Calculated properties

1. pristine tungsten (110) substrate, C atom (bonded to 3 H and Al) of intact adsorbed AlMe2Cl, coverage 0.88 per nm²: PBEsol ΔSCF on r²SCAN+rVV10 geometries (remark: not checked against measurements; at best metastable, as a reacted form is lower) C 1s CLS (reference: C bonded to 3 H and Al in AlMe2Cl gas, WF of the adsorbate-free surface added) -1.86 eV
2. monoclinic ZrO2 (P21/c), Ge on Zr's site next to Si on Zr's site, charge +1, spin 1/2, about C1 symmetry, nucleus: Si with 4 O at 1.64 to 1.68 Å, part of the defect, 2.84 Å from the atom with the most spin: HSE06 (remark: the isotropic part lacks core polarization) Fermi-contact hyperfine coupling a for silicon-29 18.4 MHz, ²⁹Si dipolar hyperfine coupling T (A∥ = a_iso + 2T) 0.67 MHz
3. Al/Cu-terminated θ-CuAl2(101) slab with adsorbed Al(CH3), 1.41 nm² cell: RPBE//rev-vdW-DF2 (remark: not checked against measurements; lies above a mixture of thinner and denser layers in rev-vdW-DF2) ΔEf per adsorbate at 2.8 nm^-2 vs. Al(s), CH4(g), H2(g), mean 0.36 eV
4. interstitial Ni in amorphous ZrO2, charge +1, Fermi level at mid-gap, mean over cells' lowest sites: r²SCAN+rVV10 on r²SCAN geometries (remark: not checked against measurements; a learned potential made the glass) E_sol vs. bulk Ni 0.27 eV, E_sol (ref. free Ni atom) -4.58 eV
5. a-SiO2 surface at a coverage of 4.1 OH/nm², band of the skeletal bend at C bonded to three C and Ru (mixed with the antisymmetric Ru-C stretch of CH bonded to two C and Ru; one mode per cell) at the reacting site before the step O-H* + O-Ru(EtCp)* → (O)2Ru* + EtCpH (earlier: Ru(EtCp)(dmpd) binds at O-H and loses dmpd as Hdmpd; dmpd = 2,4-dimethylpentadienyl), 1.5 nm² cell: r²SCAN+rVV10 (remark: not checked against measurements; one small patch, and a learned potential made the glass) infrared intensity per cell for polarization perpendicular to the surface 0.0 km/mol
6. Ag(SO4)2³⁻ ion in water solution, linear, singlet, ligand bound by 2 sulfuryl O; ligand, in any protonation state: sulfate: B3LYP-D4/C-PCM with no outer waters ZPE 85.6 kJ/mol, CN(Ag) 2
7. Ag (Fm-3m), indium on a silver site at a coherent twin boundary (CTB) on (111): RPBE on rescaled r²SCAN geometries (VASP) (remark: not checked against measurements) segregation energy at the site closest to the fault plane (negative = bound) -0.014 eV
8. interstitial hydrogen in amorphous indium silicon oxide (In:Si = 5:1), charge -1, as a hydroxyl whose O is bonded to In at 2.17 Å, In at 2.19 Å, In at 2.28 Å, with the next O 1.6 Å from H: r²SCAN (remark: a learned potential made the glass; this method's wavenumbers just missed their lab check) harmonic wavenumber of the O–H stretching mode 2844 cm-1, oxygen–hydrogen bond length 1.010 Å, H Bader charge 0.62 e
9. MnCl2(10-14), reaction MnI2* → Mn vacancy + MnI2(g) at a top Mn atom (originally bonded to 5 Cl), 1.58 nm² cell: rev-vdW-DF2//r²SCAN+rVV10 (remark: not checked against measurements) E_des of the etch product 2.31 eV
10. 4H-SiC, vanadium at the Si position adjacent to Sc at the Si position, 4H polytype, charge -1, spin 1/2, on the quasi-cubic site of Si and the quasi-cubic site of Si, about C1 symmetry, nucleus: Sc with 4 C at 2.10 to 2.14 Å, part of the defect, 3.09 Å from the atom with the most spin: DD-PBE0 on HSE06 geometries (remark: transition-metal guests' couplings missed their lab check) isotropic ⁴⁵Sc hyperfine coupling constant A_iso -12.7 MHz, ⁴⁵Sc dipolar hyperfine coupling constant T (A∥ = a_iso + 2T) -1.73 MHz
11. gas-phase dissociative electron attachment e⁻ + V(tBu)Cl3 → VCl3 + tBu⁻: B2GP-PLYP-D3(BJ)//ωB97X-D3(BJ) (remark: not checked against measurements; spin-contaminated) thermochemical threshold Eth(0 K) 1.62 eV
12. the first intermediate in the aqueous cleavage of the Si-Ge bond of Si(OH)3-GeH3 (a cluster model of SiGe) by water (helped by NH3), 3 further explicit waters, etchant at 1 mol/L, associative path; at this point: adduct: ωB97M-V/SMD//B3LYP-D4 Wiberg bond index of the Si–Ge bond to the leaving group 0.85, central Si atomic charge (IAO) 1.55 e, net atomic charge of the leaving Ge from IAO population analysis 0.10 e
13. zinc blende SiGe (F-43m), interstitial F atom adjacent to B at the Ge position, an ordered alloy, charge -1, spin 1/2, about Cs symmetry, nucleus: Ge with 1 F at 2.24 Å and 3 Si at 2.35 to 2.36 Å, with the most spin: PBEsol on HSE06 geometries (remark: this charge is never the stable one; probably depends on the cell's size) local spin population from Voronoi analysis 0.213 electrons
14. iridium silicide (IrSi) (Pnma), Au diffusing by the vacancy mechanism, on Ir's site, paired with a vacancy of Ir, axes b < a < c: PBEsol on r²SCAN geometries (remark: the same calculation in r2SCAN missed its lab check; an upper bound) diffusion activation energy at constant vacancy concentration 3.16 eV
15. gaseous SiCl2(OSiMe3), name: dichloro(trimethylsiloxo)silicon: G0W0@ωB97X-D3(BJ)//ωB97X-D3(BJ) (remark: not checked against measurements) binding energy of occupied level 1, counted from the highest, with levels of like energy grouped 9.0 eV, binding energy of occupied level 2, counted from the highest, with levels of like energy grouped 11.0 eV, binding energy of occupied level 3, counted from the highest, with levels of like energy grouped 11.8 eV, binding energy of occupied level 4, counted from the highest, with levels of like energy grouped 12.1 eV, binding energy of occupied level 5, counted from the highest, with levels of like energy grouped 12.4 eV, binding energy of occupied level 6, counted from the highest, with levels of like energy grouped 12.7 eV
16. bare Mo(110), band of the Al-C stretch of CH3 bonded to Al (mixed with the rock of CH3 bonded to Al; one mode per cell) at the reacting site after the step AlMe2(OiPr) → AlMe(OiPr)* + Me*, 1.1 nm² cell: rev-vdW-DF2 (remark: not checked against measurements; the product may have lower forms) infrared intensity per cell for polarization perpendicular to the surface 14 km/mol
17. R3m InGaZnO4 with W substituted for 6.25% of the Zn atoms (7.7×10²⁰ cm⁻³), crystal with Ga and Zn in separate layers, periodic array of neutral dopants, at the undoped r2SCAN lattice, site symmetry 3m, no spin-orbit coupling: TASK on r²SCAN geometries (remark: not checked against measurements) shift due to doping of the lowest-energy majority-spin level arising from the splitting of the valence band maximum (VBM) -0.088 eV, spectral weight w of the lowest-lying sublevel of the majority-spin valence-band edge 77 %, shift of the second-lowest majority-spin VBM-derived level upon doping 4.677 eV, host VBM character of the second-lowest VBM-derived majority-spin level 7 %
18. single Sn atom on free-standing monolayer 1H-WS2 with a V_WS6 vacancy complex (one W and its six S neighbours missing): rev-vdW-DF2 on r²SCAN+rVV10 geometries (remark: the same calculation in r2SCAN+rVV10 missed its lab check; the empty opening is metastable) adsorption energy at the most stable site, relative to the isolated atom (positive = bound) 7.63 eV, energy relative to an adatom on the pristine sheet at its deepest site -6.59 eV
19. β-Si3N4, Ti at the Si position adjacent to C at the Si position, charge +1, spin 1/2, about C1 symmetry, nucleus: N with 2 Si at 1.72 Å, with the most spin: r²SCAN on HSE06 geometries (remark: in a test radical the isotropic part was over 25% off the all-electron value) ¹⁴N isotropic hyperfine coupling constant 46.8 MHz, axial part b of the ¹⁴N hyperfine interaction (A∥ = a_iso + 2b) 36.5 MHz
20. β-Ga2O3 (C2/m), interstitial Li atom adjacent to Ca at the Ga position, charge +1, spin 1/2, on the Ga site with 6 O at a mean 2.00 Å, about C1 symmetry, nucleus: O with 3 Ga at 1.84 to 1.97 Å, 2.78 Å from the atom with the most spin: r²SCAN on HSE06 geometries (remark: in a test radical the isotropic part was over 25% off the all-electron value) a_iso(¹⁷O) -20.2 MHz, anisotropic ¹⁷O hyperfine coupling constant b (A∥ = a + 2b) -17.7 MHz
21. wurtzite GaN (P63mc), interstitial Rh, charge +1, spin 1, about C3v symmetry, nucleus: Rh with 6 N at 2.22 to 2.43 Å and 6 Ga at 2.29 to 2.61 Å, part of the defect and with the most spin: DD-PBE0 on HSE06 geometries (remark: transition-metal guests' couplings missed their lab check; the orbital term is left out, and may be large) ¹⁰³Rh isotropic hyperfine parameter a 53.7 MHz, anisotropic ¹⁰³Rh hyperfine constant b (A∥ = a + 2b) 2.17 MHz
22. hexagonal La2O3 (P-3m1), Hf on La's site next to a vacancy of La, charge 0, on the O site with 4 La at 2.37 to 2.45 Å, atom: O with 1 O at 1.49 Å, 1 Hf at 2.23 Å and 2 La at 2.50 to 2.58 Å, part of the defect: r²SCAN ground-state q_Bader(O) -0.77 e
23. amorphous InGaO_x (In/Ga = 1/2), Ga atom (bonded to 6 O; 3.63 Å from the defect) at an O vacancy holding one H (charge -1; as H on metal; the missing O was bonded to 1 In and 2 Ga; nearest metals Ga at 1.8 Å, In at 2.1 Å, Ga at 2.4 Å, In at 3.0 Å and Ga at 3.6 Å): LAK on r²SCAN geometries (remark: such values missed their lab check; a learned potential made the glass; it may ionize in a larger cell; metals trap two of the electrons, and in HSE06 such forms are almost never as stable as charge +1) ⁷¹Ga quadrupole coupling constant (C_Q) 13.4 MHz
24. W(110)/wz-Al0.67Sc0.33N(0001)/W(110) heterostructure under short-circuit conditions, 8 cation planes thick, ordered alloy with zigzag chains of the rarer cation, bcc W strained to fit the film, abrupt single-domain model, with 2/3 N added for each outermost cation at its top interface, polarized toward the top interface: PBEsol on r²SCAN+rVV10 geometries (remark: not checked against measurements; includes any change in the interface's reconstruction) uncorrected E_form relative to the stoichiometric interface, with the nitrogen chemical potential set by N2 at 0 K -2.06 eV per N added